Simulation summary

Q: What does DFT (r2SCAN) give for V6CrCo [Cmmm]?
A: The spin polarization P at the Fermi energy is 4 %.

Q: What does r2SCAN+rVV10 shifted to the HSE06 gap give for the strontium lanthanum bismuth sulfide SrLaBi2S6 [P21/c, No. 14]?
A: The calculated E_onset − Eg is 0.59 eV, the E_onset (direct absorption, α = 10/μm) is 2.76 eV, the α at 589 nm (direct transitions only) is 2.9 per μm and the photovoltaic efficiency limit of a 0.5 μm film from direct optical transitions is 14.8 %.

Q: What does DFT (r2SCAN) give for the Ba-Zn-Sn compound BaZn4Sn12 [Im-3, No. 204]?
A: The small-sphere absorption in water over the 400–700 nm range is 11 μm²/μm³ and the small-sphere absorption in water over the 700–1350 nm range is 2.9 μm²/μm³.

Task: estimate the DFT (r2SCAN) result for the strontium aluminum silicide SrAlSi [I41md, No. 109].
Answer: nearest-neighbour bond length d(Al–Si) 2.47 angstrom and nearest-neighbour bond length d(Sr–Si) 3.32 angstrom

Task: estimate the r2SCAN+U result for V3(PO4)4 [P21/c, No. 14].
Answer: compression modulus 53 GPa

Task: estimate the r2SCAN+rVV10 result for FrYCdS3 [Cmcm].
Answer: E above hull 3 meV per atom, D_calc 4.99 g cm⁻³ and E_form (SOC) -1.680 eV/atom

Q: What does hybrid DFT (HSE06) give for the silver iridium fluoride Ag3IrF6 [P21/c, No. 14]?
A: The calculated direct gap Eg^dir is 2.00 eV, the calculated band gap with SOC is 1.64 eV and the calculated SOC-corrected minimum direct gap is 1.64 eV.

Q: What does DFT (r2SCAN) give for SrBi2F8 [C2/m]?
A: The electron effective mass is 1.30 m_0.

Q: What does DFT (r2SCAN) give for the yttrium zinc silicide Y2ZnSi2 [P4/mbm, No. 127]?
A: The plasma energy is 2.72 eV, the rms electron group velocity at EF is 4.55 ×10⁵ m/s, the ρ0 × λ is 34.0 ×10⁻¹⁶ Ω m², the lowest Drude plasma frequency is 2.38 eV, the largest principal value of ωp is 2.88 eV and the resistivity scaling figure of merit ρλ for the best axis is 33.9 ×10⁻¹⁶ Ω m².

Task: estimate the r2SCAN+rVV10 result for K2PaSb2Se6 [C2/m, No. 12].
Answer: calculated direct gap Eg^dir 0.78 eV and calculated band gap with SOC 0.55 eV

Task: estimate the DFT (r2SCAN) result for the Pd-Au-Ga compound PdAu5Ga4 [C2/m, No. 12].
Answer: volume per atom 18.1 Å³/atom

Task: estimate the DFT (r2SCAN) result for HfZrNi [Ima2].
Answer: hyperbolic window width 0.00 eV and average interband ε₂ between 800 and 2500 nm 68

Q: What does DFT (r2SCAN) give for the Ta-W-Mo compound Ta5W6Mo [Immm, No. 71]?
A: The color coordinate L* is 78, the CIELAB a* is 3, the color parameter b* is 2 and the CIE 1976 a,b chroma is 3.

Task: estimate the DFT (r2SCAN) result for the Ti-V-W compound TiV6W [Amm2, No. 38].
Answer: volume per atom 14.3 Å³/atom

Task: estimate the DFT (r2SCAN) result for BaPd3Ga2 [P6/mmm].
Answer: average partial charge on barium by Bader partitioning 1.27 e, average partial charge on palladium by Bader partitioning -0.62 e and average partial charge on gallium by Bader partitioning 0.29 e

Q: What does r2SCAN+rVV10 give for Rb2PdWS4 [Fddd]?
A: The average partial charge on rubidium by Bader partitioning is 0.84 e, the average partial charge on palladium by Bader partitioning is 0.03 e, the average partial charge on tungsten by Bader partitioning is 1.67 e and the average partial charge on sulfur by Bader partitioning is -0.84 e.

Q: What does DFT (r2SCAN) give for the scandium platinum silicide ScPt7Si2 [I4/mmm, No. 139]?
A: The nearest-neighbour bond length d(Pt–Si) is 2.43 angstrom and the nearest-neighbour bond length d(Sc–Pt) is 2.81 angstrom.

Task: estimate the DFT (r2SCAN) result for K2VOF5 [Cm, No. 8].
Answer: electron effective mass for density of states calculations 41 m_0, Nc at 300 K 6.6e+21 per cm³, CB1–CB2 separation 0.91 eV, m*_DOS,h 35 m_0, effective DOS Nv (T = 300 K) 5.2e+21 per cm³ and energy spacing of the two uppermost valence bands 0.01 eV

Q: What does DFT (r2SCAN) give for ordered Ba0.75Sr0.25SnO3 [Pmmm, No. 47]?
A: The electron effective mass for density of states calculations is 0.21 m_0, the Nc at 300 K is 2.3e+18 per cm³, the CB1–CB2 separation is 2.34 eV, the effective hole mass is 2.2 m_0, the m*_DOS,h is 5.0 m_0 and the effective DOS Nv (T = 300 K) is 2.8e+20 per cm³.

Task: estimate the DFT (r2SCAN) result for the Hf-Ni-Ir compound Hf2NiIr [P21/m, No. 11].
Answer: hafnium 5d occupation number per atom 3.0, occupied Hf 5d band center relative to the Fermi level -2.68 eV, nickel 3d occupation number per atom 8.8, occupied Ni 3d band center relative to the Fermi level -2.05 eV, iridium 5d occupation number per atom 8.0 and occupied Ir 5d band center relative to the Fermi level -3.31 eV

Q: What does r2SCAN+rVV10 give for C8H9NOS [P-1, No. 2]?
A: The elastic modulus c44 is 10.3 GPa, the elastic modulus c55 is 7.9 GPa, the elastic modulus c66 is 7.7 GPa, the elastic modulus c14 is -2.0 GPa, the elastic modulus c15 is 0.0 GPa and the elastic modulus c16 is 2.4 GPa.

Task: estimate the r2SCAN+rVV10 result for the rubidium praseodymium holmium selenide Rb4PrHo3Se8 [R-3m, No. 166].
Answer: hole effective mass in the ab plane 0.51 m_0 and hole effective mass along [001] 3.3 m_0

Q: What does DFT (r2SCAN) give for the Sr-Zn-Sn-Bi compound Sr2Zn4Sn3Bi [P-4m2, No. 115]?
A: The color coordinate L* is 81, the CIELAB a* is 0.00, the color parameter b* is 0.00 and the CIE 1976 a,b chroma is 0.00.

Task: estimate the DFT (r2SCAN) result for K2Be5As4 [Cmcm].
Answer: electron effective mass along c 0.39 m_0, electron mass parallel to the b-axis 0.45 m_0 and conduction-band effective mass along a 0.64 m_0

Q: What does r2SCAN+rVV10 give for Sc4GeBiTe2 [P2/m, No. 10]?
A: The elastic modulus c44 is 56.2 GPa, the elastic modulus c55 is 52.8 GPa, the elastic modulus c66 is 44.3 GPa, the elastic modulus c15 is -13.9 GPa, the elastic modulus c25 is 14.8 GPa and the elastic modulus c35 is -0.5 GPa.

Task: estimate the r2SCAN+rVV10 result for the cesium yttrium copper bromide CsYCuBr5 [C2/c, No. 15].
Answer: electron effective mass 0.85 m_0

Task: estimate the r2SCAN+rVV10 result for the rubidium silver tantalum telluride RbAg2TaTe4 [Ama2, No. 40].
Answer: calculated electronic band gap 1.37 eV

Q: What does r2SCAN+rVV10 give for the strontium scandium hafnium arsenide Sr3Sc2HfAs6 [C2/m, No. 12]?
A: The Fermi-level density of states is 0.40 per eV per atom.

Q: What does DFT (r2SCAN) give for Ba3ScSb2O9 [P-3m1]?
A: The average partial charge on barium by Bader partitioning is 1.59 e, the average partial charge on scandium by Bader partitioning is 2.11 e, the average partial charge on antimony by Bader partitioning is 2.71 e and the average partial charge on oxygen by Bader partitioning is -1.37 e.

Q: What does r2SCAN+rVV10 give for C30H46 [P-1, No. 2]?
A: The electron effective mass for density of states calculations is 9.7 m_0, the Nc at 300 K is 7.5e+20 per cm³, the CB1–CB2 separation is 0.16 eV, the effective hole mass is 7.0 m_0, the m*_DOS,h is 6.6 m_0 and the effective DOS Nv (T = 300 K) is 4.3e+20 per cm³.

Q: What does r2SCAN+rVV10 give for Y3AsSe6 [Cmc21, No. 36]?
A: The B/G ratio is 2.19, the longitudinal acoustic velocity is 4.07 km/s, the shear wave velocity is 2.17 km/s, the mean sound velocity vm is 2.42 km/s, the Debye temperature θD is 243 K and the κL,min is 0.53 W/(m·K).

Task: estimate the r2SCAN+rVV10 result for the francium hydride FrH2 [C2/m, No. 12].
Answer: E_f -0.13 eV/atom